First-principles data

crystal; system; theory; remark; result
amorphous In-Zn oxide (In:Zn = 1:1); "O atom (bonded to 1 In and 3 Zn; 2.71 Å from the defect) at an O vacancy (charge +2; the missing O was bonded to 3 In; nearest metals In at 1.9 Å, In at 2.1 Å, In at 2.6 Å, Zn at 2.9 Å and Zn at 3.3 Å)"; HSE06 on r2SCAN geometries; "such values missed their lab check; a learned potential made the glass"; ¹⁷O NMR quadrupolar coupling parameter C_Q -2.07 MHz
amorphous In-Ga mixed oxide with a molar In-to-Ga ratio of 1:5; "O atom (bonded to 3 Ga; 3.71 Å from the defect) at an O vacancy (charge 0; the missing O was bonded to 3 Ga; nearest metals Ga at 1.5 Å, Ga at 1.6 Å, Ga at 2.2 Å, Ga at 3.5 Å and Ga at 3.9 Å)"; LAK on r2SCAN geometries; "such values missed their lab check; a learned potential made the glass"; ¹⁷O NMR quadrupolar coupling parameter C_Q 4.60 MHz
InGaZnO4 in a low-density amorphous state at 4.75 g/cm³; "O atom (bonded to 2 In and 1 Zn; 3.94 Å from the defect) at an O vacancy holding one H (charge +1; as H on metal; the missing O was bonded to 2 In and 1 Ga; nearest metals Ga at 1.7 Å, In at 2.0 Å, In at 2.4 Å, Ga at 3.3 Å and Zn at 3.8 Å)"; HSE06 on r2SCAN geometries; "such values missed their lab check; a learned potential made the glass"; ¹⁷O NMR quadrupolar coupling parameter C_Q 4.45 MHz
amorphous In-Ga mixed oxide with a molar In-to-Ga ratio of 1:2; O atom (bonded to 2 In and 2 Ga at 1.87 to 2.38 Å), defect-free, quenched sample 2; LAK on r2SCAN geometries; "such values missed their lab check; a learned potential made the glass"; ¹⁷O NMR quadrupolar coupling parameter C_Q 2.64 MHz
a-InGaZnO (In:Ga:Zn = 10:1:1); O atom (bonded to 2 In and 1 Ga at 1.92 to 2.11 Å), defect-free, quenched sample 2; r2SCAN meta-GGA; "such values missed their lab check; a learned potential made the glass"; "¹⁷O NMR quadrupolar coupling parameter C_Q 3.33 MHz; quadrupole asymmetry parameter η 0.52"
amorphous In-Ga mixed oxide with a molar In-to-Ga ratio of 2:1; "O atom (bonded to 3 In and 1 Ga; 2.72 Å from the defect) at interstitial H (charge -1; as H on metal; nearest metals In at 1.9 Å, In at 2.0 Å, In at 2.4 Å, Ga at 2.7 Å and Ga at 3.2 Å)"; HSE06 on r2SCAN geometries; "such values missed their lab check; a learned potential made the glass; usually not the lowest form at this charge"; ¹⁷O NMR quadrupolar coupling parameter C_Q -3.69 MHz
a-InGaZnO (In:Ga:Zn = 1:2:1); "O atom (bonded to 1 In, 1 Ga and 1 Zn; 2.72 Å from the defect) at an O vacancy holding two H (charge +2; as one H on metal and a hydroxyl; the missing O was bonded to 1 In, 2 Ga and 1 Zn; nearest metals Zn at 1.8 Å, In at 2.0 Å, Ga at 2.4 Å, Ga at 2.8 Å and Ga at 3.2 Å)"; HSE06 on r2SCAN geometries; "such values missed their lab check; a learned potential made the glass; includes a lasting rearrangement of the glass"; ¹⁷O NMR quadrupolar coupling parameter C_Q 5.38 MHz
amorphous In-Zn mixed oxide with a molar In-to-Zn ratio of 2:1; "O atom (bonded to 3 In and 1 Zn; 2.94 Å from the defect) at an O vacancy (charge 0; the missing O was bonded to 3 In; nearest metals In at 1.6 Å, In at 2.0 Å, In at 2.3 Å, In at 3.6 Å and In at 3.6 Å)"; r2SCAN meta-GGA; "such values missed their lab check; a learned potential made the glass; it may ionize in a larger cell"; "¹⁷O NMR quadrupolar coupling parameter C_Q -2.69 MHz; quadrupole asymmetry parameter η 0.45"
a-InGaZnO (In:Ga:Zn = 1:3:2); O atom (bonded to 1 Ga and 2 Zn at 1.84 to 1.94 Å), defect-free, quenched sample 2; HSE06 on r2SCAN geometries; "such values missed their lab check; a learned potential made the glass"; ¹⁷O NMR quadrupolar coupling parameter C_Q 3.99 MHz
amorphous In-Zn oxide (In:Zn = 1:3); "O atom (bonded to 4 Zn; 2.65 Å from the defect) at interstitial H (charge -1; as a hydroxyl; nearest metals Zn at 2.2 Å, In at 2.4 Å, Zn at 2.5 Å, In at 2.6 Å and Zn at 2.6 Å)"; r2SCAN meta-GGA; "such values missed their lab check; a learned potential made the glass; it may ionize in a larger cell; metals trap two of the electrons, and in HSE06 such forms are almost never as stable as charge +1; includes a lasting rearrangement of the glass"; "¹⁷O NMR quadrupolar coupling parameter C_Q 1.18 MHz; quadrupole asymmetry parameter η 0.80"
a-InGaZnO (In:Ga:Zn = 4:1:1); "O atom (bonded to 2 In and 1 Ga; 3.36 Å from the defect) at interstitial H (charge +1; as a hydroxyl; nearest metals Zn at 2.5 Å, In at 2.6 Å, Ga at 2.6 Å, In at 2.7 Å and In at 3.0 Å)"; r2SCAN meta-GGA; "such values missed their lab check; a learned potential made the glass"; "¹⁷O NMR quadrupolar coupling parameter C_Q 4.75 MHz; quadrupole asymmetry parameter η 0.33"
amorphous Ga-Zn mixed oxide with a molar Ga-to-Zn ratio of 1:2; O atom (bonded to 1 Ga and 3 Zn at 1.87 to 2.47 Å), defect-free, quenched sample 2; LAK on r2SCAN geometries; "such values missed their lab check; a learned potential made the glass"; ¹⁷O NMR quadrupolar coupling parameter C_Q -3.40 MHz
amorphous Ga-Zn mixed oxide with a molar Ga-to-Zn ratio of 2:1; "O atom (bonded to 2 Ga and 1 Zn; 3.74 Å from the defect) at an O vacancy holding one H (charge +1; as H on metal; the missing O was bonded to 3 Ga; nearest metals Ga at 1.8 Å, Ga at 2.0 Å, Ga at 2.3 Å, Ga at 3.3 Å and Zn at 3.4 Å)"; LAK on r2SCAN geometries; "such values missed their lab check; a learned potential made the glass; the sign means little, as η is near 1"; ¹⁷O NMR quadrupolar coupling parameter C_Q -4.33 MHz
amorphous In-Ga-Zn oxide (In:Ga:Zn = 1:1:2); "O atom (bonded to 2 In and 2 Zn; 3.06 Å from the defect) at interstitial H (charge -1; as H on metal; nearest metals Zn at 1.7 Å, Zn at 1.7 Å, Zn at 2.7 Å, In at 2.9 Å and Zn at 3.0 Å)"; r2SCAN meta-GGA; "such values missed their lab check; a learned potential made the glass; usually not the lowest form at this charge"; "¹⁷O NMR quadrupolar coupling parameter C_Q -3.58 MHz; quadrupole asymmetry parameter η 0.64"
a-InGaZnO (In:Ga:Zn = 5:1:6); "O atom (bonded to 2 In and 2 Zn; 3.75 Å from the defect) at interstitial H (charge -1; as a hydroxyl; nearest metals Zn at 2.4 Å, Zn at 2.5 Å, Zn at 2.5 Å, Ga at 2.7 Å and In at 2.8 Å)"; HSE06 on r2SCAN geometries; "such values missed their lab check; a learned potential made the glass; it may ionize in a larger cell; metals trap two of the electrons, and in HSE06 such forms are almost never as stable as charge +1; includes a lasting rearrangement of the glass"; ¹⁷O NMR quadrupolar coupling parameter C_Q 1.63 MHz
a-InGaZnO (In:Ga:Zn = 2:1:2); "O atom (bonded to 1 In and 2 Ga; to 2 In and 2 Ga without the defect; 2.87 Å from the defect) at an O vacancy holding one H (charge +1; as H on metal; the missing O was bonded to 1 In, 1 Ga and 2 Zn; nearest metals Zn at 2.0 Å, Zn at 2.0 Å, Ga at 2.2 Å, In at 2.9 Å and Zn at 3.1 Å)"; HSE06 on r2SCAN geometries; "such values missed their lab check; a learned potential made the glass; includes a lasting rearrangement of the glass"; ¹⁷O NMR quadrupolar coupling parameter C_Q 4.85 MHz